Computed values

Q: What does r²SCAN+rVV10 with HSE06 band edges give for a cubic NbRuSb(110)/cubic hafnium oxide (110) heterostructure?
A: The valence band offset Ev(NbRuSb) − Ev(HfO₂) is 3.31 eV and the conduction band offset Ec(NbRuSb) − Ec(HfO₂) is -1.13 eV.

Q: What does r²SCAN+rVV10 with HSE06 band edges give for P-4m2 CdZnTe2(100) [zincblende (110)] on Fm-3m K2Pt(110)?
A: The valence band offset Ev(CdZnTe₂) − Ev(K₂Pt) is 0.42 eV and the conduction band offset Ec(CdZnTe₂) − Ec(K₂Pt) is 0.13 eV.

Task: estimate the r²SCAN+rVV10 with HSE06 band edges result for a monoclinic zinc metavanadate (101̄)/hexagonal CaAgAs(101̄0) heterostructure.
Answer: valence band offset Ev(ZnV₂O₆) − Ev(CaAgAs) -3.20 eV

Task: estimate the HSE06 result for a tetragonal copper gallium diselenide (110)/tetragonal zinc tin phosphide (110) heterostructure (remark: not checked against measurements).
Answer: valence band offset Ev(CuGaSe₂) − Ev(ZnSnP₂) 0.06 eV and conduction band offset Ec(CuGaSe₂) − Ec(ZnSnP₂) -0.29 eV

Q: What does r²SCAN+rVV10 with HSE06 band edges give for a hexagonal magnesium telluride (101̄0)/orthorhombic tin monosulfide (100) heterostructure?
A: The valence band offset Ev(MgTe) − Ev(SnS) is -0.41 eV and the conduction band offset Ec(MgTe) − Ec(SnS) is 1.47 eV.

Task: estimate the r²SCAN+rVV10 with HSE06 band edges result for a trigonal tellurium(101̄0)/monoclinic SrBi₂O₄(100) heterostructure.
Answer: valence band offset Ev(Te) − Ev(SrBi₂O₄) 1.11 eV and conduction band offset Ec(Te) − Ec(SrBi₂O₄) -2.01 eV

Task: estimate the r²SCAN+rVV10 with HSE06 band edges result for a cubic platinum diphosphide (100)/cubic zinc aluminate (100) heterostructure.
Answer: valence band offset Ev(PtP₂) − Ev(ZnAl₂O₄) 2.99 eV and conduction band offset Ec(PtP₂) − Ec(ZnAl₂O₄) -1.30 eV

Q: What does r²SCAN+rVV10 with HSE06 band edges give for a tetragonal BaHfN₂(001)/tetragonal scandium phosphate (110) heterostructure?
A: The valence band offset Ev(BaHfN₂) − Ev(ScPO₄) is 5.44 eV and the conduction band offset Ec(BaHfN₂) − Ec(ScPO₄) is 0.87 eV.

Task: estimate the r²SCAN+rVV10 with HSE06 band edges result for a cubic gallium arsenide (110)/rhombohedral calcium hexafluoroplatinate (011̄2) heterostructure.
Answer: valence band offset Ev(GaAs) − Ev(CaPtF₆) 3.93 eV and conduction band offset Ec(GaAs) − Ec(CaPtF₆) 0.59 eV

Task: estimate the r²SCAN+rVV10 with HSE06 band edges result for a B3 aluminum antimonide (110)/chalcopyrite copper indium telluride (110) heterostructure, fit 2 (remark: this method missed its lab check).
Answer: valence band offset Ev(AlSb) − Ev(CuInTe₂) -0.05 eV and conduction band offset Ec(AlSb) − Ec(CuInTe₂) 0.67 eV

Task: estimate the r²SCAN+rVV10 with HSE06 band edges result for a rhombohedral molybdenum disulfide (0001)/monoclinic lanthanum disilicate (011) heterostructure.
Answer: valence band offset Ev(MoS₂) − Ev(La₂Si₂O₇) 0.27 eV and conduction band offset Ec(MoS₂) − Ec(La₂Si₂O₇) -5.26 eV

Task: estimate the r²SCAN+rVV10 with HSE06 band edges result for a P-AuBr(001)/tetragonal germanium dioxide (100) heterostructure.
Answer: valence band offset Ev(AuBr) − Ev(GeO₂) 3.46 eV and conduction band offset Ec(AuBr) − Ec(GeO₂) 2.21 eV

Task: estimate the r²SCAN+rVV10 with HSE06 band edges result for Pnma NdBO3(011) on Cm ScAl3N4(010) [wurtzite (11-20)] (remark: 4f levels left out).
Answer: valence band offset Ev(NdBO₃) − Ev(ScAl₃N₄) -1.12 eV and conduction band offset Ec(NdBO₃) − Ec(ScAl₃N₄) 0.27 eV

Q: What does r²SCAN+rVV10 with HSE06 band edges give for a cubic lanthanum aluminate (110)/B2 thallium chloride (110) heterostructure?
A: The valence band offset Ev(LaAlO₃) − Ev(TlCl) is -0.73 eV and the conduction band offset Ec(LaAlO₃) − Ec(TlCl) is 1.87 eV.

Q: What does r²SCAN+rVV10 with HSE06 band edges give for a rhombohedral thorium(IV) nitride (011̄5)/cubic lanthanum aluminate (110) heterostructure?
A: The valence band offset Ev(Th₃N₄) − Ev(LaAlO₃) is 2.92 eV and the conduction band offset Ec(Th₃N₄) − Ec(LaAlO₃) is 0.28 eV.

Task: estimate the r²SCAN+rVV10 with HSE06 band edges result for a cubic lead titanate (100)/B1 magnesium oxide (100) heterostructure.
Answer: valence band offset Ev(PbTiO₃) − Ev(MgO) 0.18 eV and conduction band offset Ec(PbTiO₃) − Ec(MgO) -3.80 eV

Task: estimate the r²SCAN+rVV10 with HSE06 band edges result for a hexagonal zinc sulfide (101̄0) [4H polytype]/cubic aluminum arsenide (110) heterostructure.
Answer: valence band offset Ev(ZnS) − Ev(AlAs) -0.65 eV and conduction band offset Ec(ZnS) − Ec(AlAs) 0.81 eV

Task: estimate the r²SCAN+rVV10 with HSE06 band edges result for a half-Heusler YNiSb(110)/rutile-type cobalt(II) fluoride (100) heterostructure.
Answer: valence band offset Ev(YNiSb) − Ev(CoF₂) 2.91 eV and conduction band offset Ec(YNiSb) − Ec(CoF₂) -1.66 eV

Task: estimate the r²SCAN+rVV10 with HSE06 band edges result for a rhombohedral KPrO₂(101̄4)/cubic Sc₄C₃(100) heterostructure (remark: 4f levels left out).
Answer: valence band offset Ev(KPrO₂) − Ev(Sc₄C₃) -4.13 eV and conduction band offset Ec(KPrO₂) − Ec(Sc₄C₃) -0.07 eV

Task: estimate the r²SCAN+rVV10 with HSE06 band edges result for a cubic beryllium selenide (110)/cubic magnesium silicide (110) heterostructure.
Answer: valence band offset Ev(BeSe) − Ev(Mg₂Si) -1.44 eV and conduction band offset Ec(BeSe) − Ec(Mg₂Si) 1.36 eV

Task: estimate the r²SCAN+rVV10 with HSE06 band edges result for a monoclinic lanthanum disilicate (011)/cubic beryllium selenide (100) heterostructure.
Answer: valence band offset Ev(La₂Si₂O₇) − Ev(BeSe) -2.48 eV and conduction band offset Ec(La₂Si₂O₇) − Ec(BeSe) 1.13 eV

Q: What does r²SCAN+rVV10 with HSE06 band edges give for Pnma YF3(010) on P63/mmc BN(0001)?
A: The valence band offset Ev(YF₃) − Ev(BN) is -4.12 eV and the conduction band offset Ec(YF₃) − Ec(BN) is 0.68 eV.

Q: What does r²SCAN+rVV10 with HSE06 band edges give for an orthorhombic dicalcium stannide (101)/tetragonal rubidium azide (101) heterostructure?
A: The valence band offset Ev(Ca₂Sn) − Ev(RbN₃) is 4.30 eV and the conduction band offset Ec(Ca₂Sn) − Ec(RbN₃) is -0.88 eV.

Q: What does r²SCAN+rVV10 with HSE06 band edges give for an α-GaGeTe(0001)/rhombohedral LaSb₅O₁₂(101̄1) heterostructure?
A: The valence band offset Ev(GaGeTe) − Ev(LaSb₅O₁₂) is 2.77 eV and the conduction band offset Ec(GaGeTe) − Ec(LaSb₅O₁₂) is -1.13 eV.